Computed values

Formula; Space group; Case; Method; Electron potential-energy step across the fault, towards the cation face [eV]
AlSb; F4̄3m; (111) CTB, ortho-twin; PBEsol on r2SCAN geometries; 0.004